## C2Hf3ScTe2 (space group P-6m2, hexagonal)
hybrid DFT (HSE06) results
remark: doubtful: it includes the strain energy of another functional's geometry
formation energy: -1.01 eV/atom

## CMoNTa (space group P3m1, trigonal), ordered P3m1 structure with 6% unlike-atom pairs
vdW-DF2 results
remark: doubtful: it includes the strain energy of another functional's geometry
formation energy: -0.50 eV/atom

## CaLaCd (space group I4mm)
DFT-PBEsol results
formation energy: -0.19 eV/atom

## HgNa2Se4Sn (space group I-42m, tetragonal)
DFT (r2SCAN) results
formation energy: -0.74 eV/atom

## YHfIr2 (space group P4/mmm)
MACE-MPA-0 (machine-learned potential) results
formation energy: -0.88 eV/atom

## Cs2Sn2STe2 (space group C2/m)
MACE-MPA-0+D3(BJ) (machine-learned potential) results
formation energy: -0.70 eV/atom

## SrCaB4C4 (space group P4/nbm)
DFT-PBEsol results
formation energy: -0.32 eV/atom

## HfPt4Se7Te3 (space group P3m1, trigonal)
OFR2 results
remark: doubtful: it includes the strain energy of another functional's geometry
formation energy: -0.61 eV/atom

## Al4Cu3Rh (space group P4/mmm, tetragonal)
DFT-PBEsol results
formation energy: -0.42 eV/atom

## Cu2MgY2 (space group P4/mbm, tetragonal)
vdW-DF2 results
remark: doubtful: it includes the strain energy of another functional's geometry
formation energy: -0.31 eV/atom

## C2La2Ni2SiSn (space group P4mm, tetragonal)
DFT (r2SCAN) results
formation energy: -0.35 eV/atom

## W3MoS2Se4Te2 (space group P3m1)
DFT (LDA) results
remark: doubtful: it includes the strain energy of another functional's geometry
formation energy: -0.58 eV/atom

## Au6Ba2InTl5 (space group Pm, monoclinic)
DFT (r2SCAN) results
formation energy: -0.41 eV/atom

## HgPb5Se3Te3 (space group P3m1, trigonal)
DFT-PBEsol results
formation energy: -0.37 eV/atom

## Ag2Lu (space group P6/mmm, hexagonal)
WC results
remark: doubtful: it includes the strain energy of another functional's geometry
formation energy: -0.23 eV/atom

## AlInTe6Zn3 (space group R3, rhombohedral)
DFT-PBEsol results
formation energy: -0.36 eV/atom